Within ωB97X-D3(BJ), the reactant complex of the gas-phase ligand exchange GaH2(CH3) + BH3 → GaH3 + BH2CH3 (singlet) is found to have an entropy with respect to the infinitely separated reactants (298 K, 1 bar) of -146.7 J/(mol K), a Ga–B bond length (additional bond between the reactants) of 2.20 Å, a Ga-B Mayer bond order (extra bond between the reactants) of 0.35, a H–B bond length (additional bond between the reactants) of 1.29 Å, a H-B Mayer bond order (extra bond between the reactants) of 0.53 and a Hirshfeld partial charge summed over the first reactant's atoms of 0.23 e.

an isolated Pt adatom on Mo(100) was studied in DFT-PBEsol (remark: the same calculation in r2SCAN+rVV10 missed its lab check on metal adatoms), where its adsorption energy relative to the free atom (negative = bound) equals -7.340 eV.